compound & space group & case & theory & remark & result \\
\hline
TaWS2Se2 & #156 & - & r²SCAN & - & density of states within about 0.4 eV of the Fermi energy 0.335 states/eV per atom \\
LaAg2Mg & Fm-3m & - & PBEsol & - & density of states within about 0.4 eV of the Fermi energy 0.728 states/eV per atom \\
molybdenum(VI) sulfide & #74 & neutral molybdenum-on-sulfur antisite (2-fold site), periodic cell with 32 atoms & GFN1-xTB (tight binding) & - & density of states within about 0.4 eV of the Fermi energy 0.579 states/eV per atom \\
ScTaN2 & #194 & - & r²SCAN & - & density of states within about 0.4 eV of the Fermi energy 0.035 states/eV per atom \\
ordered W0.5Mo0.5Si2 & #59 & neutral molybdenum-site vacancy, periodic cell with 24 atoms & LDA & doubtful: the average over energy may be far from the value at the Fermi level itself, and can even change the other way & density of states within about 0.4 eV of the Fermi energy 0.161 states/eV per atom \\
TiTaVSi6 & #3 & - & r²SCAN & - & density of states within about 0.4 eV of the Fermi energy 0.295 states/eV per atom \\
ordered PtS0.4Se1.6 & #164 & - & GFN1-xTB (tight binding) & - & density of states within about 0.4 eV of the Fermi energy 0.335 states/eV per atom \\
Cu2NF & #115 & carbon substituting for nitrogen, 1/8 substitution & PBEsol & - & density of states within about 0.4 eV of the Fermi energy 0.339 states/eV per atom \\
chromium(III) nitride & #139 & sulfur substituting for nitrogen, 1/16 substitution & PBE & - & density of states within about 0.4 eV of the Fermi energy 0.479 states/eV per atom; spin polarisation in the vicinity of the Fermi level -4.13 %; net μ_spin per cell 3.058 μ_B; highest spin magnetic moment among all atomic sites 2.119 μ_B \\
K2PtCl6-type Rb2WCl6 & - & - & r²SCAN & doubtful: the average over energy may be far from the value at the Fermi level itself, and can even change the other way & density of states within about 0.4 eV of the Fermi energy 0.778 states/eV per atom \\
HfTi3Si2Ge2 & #6 & tantalum substituting for titanium (site 3 of 3), 16.7% Ta substitution & revTPSS & doubtful: the average over energy may be far from the value at the Fermi level itself, and can even change the other way & density of states within about 0.4 eV of the Fermi energy 0.467 states/eV per atom \\
TaNbCN & #25 & phosphorus substituting for nitrogen (next to 2 Nb and 4 Ta), 25% P substitution & r²SCAN & - & density of states within about 0.4 eV of the Fermi energy 0.340 states/eV per atom \\
aurostibite (gold diantimonide) & - & - & PBE & - & density of states within about 0.4 eV of the Fermi energy 0.426 states/eV per atom \\
Hf2TaNbN4 & #25 & - & r²SCAN & - & density of states within about 0.4 eV of the Fermi energy 0.305 states/eV per atom \\
NiAs-type AuSn & - & copper substituting for gold, 25% Cu substitution & PBE & - & density of states within about 0.4 eV of the Fermi energy 0.362 states/eV per atom \\
Ga3NAs2 & #156 & - & PBE & - & density of states within about 0.4 eV of the Fermi energy 0.089 states/eV per atom \\
MoVS3Te & P3m1 & neutral S-on-Mo antisite, 24-atom cell & revTPSS & - & density of states within about 0.4 eV of the Fermi energy 0.414 states/eV per atom; spin polarisation in the vicinity of the Fermi level -26.74 %; net μ_spin per cell 2.539 μ_B; highest spin magnetic moment among all atomic sites 0.613 μ_B \\
ordered Hf0.6Zr0.4N & #166 & - & PBE & - & density of states within about 0.4 eV of the Fermi energy 0.320 states/eV per atom \\
B5N3As2 & #160 & neutral nitrogen-site vacancy (site 3 of 3), periodic cell with 40 atoms & PBEsol & - & density of states within about 0.4 eV of the Fermi energy 0.059 states/eV per atom \\
2Ha-tantalum(IV) selenide & - & neutral selenium-site vacancy, periodic cell with 24 atoms & r²SCAN & doubtful & density of states within about 0.4 eV of the Fermi energy 0.442 states/eV per atom \\
TaW2ZrS8 & #25 & - & PBE+D3(BJ) & - & density of states within about 0.4 eV of the Fermi energy 0.461 states/eV per atom \\
InNa3O2 & Pmmm & Pb substituting for In, 1 in 4 & PBE & - & density of states within about 0.4 eV of the Fermi energy 0.238 states/eV per atom \\
TiTaSi4 & Amm2 & neutral H interstitial, 30-atom cell & rev-vdW-DF2 & - & density of states within about 0.4 eV of the Fermi energy 0.426 states/eV per atom \\
geversite (platinum diantimonide) & - & lead substituting for antimony, 12.5% Pb substitution & rev-vdW-DF2 & - & density of states within about 0.4 eV of the Fermi energy 0.387 states/eV per atom \\